Computed values

When Y2Ni4PtAs3 (space group P-4m2) is calculated with DFT-r2SCAN, the computed electronic band gap is 0.0 eV.
When ordered MgIn0.5Al0.5 (space group I4/mmm, no. 139) is calculated with DFT-r2SCAN, the 400–700 nm absorption cross section per volume of a sphere in water in the small-particle limit is 5.0 μm²/μm³ and the 700–1350 nm absorption cross section per volume of a sphere in water in the small-particle limit is 3.0 μm²/μm³.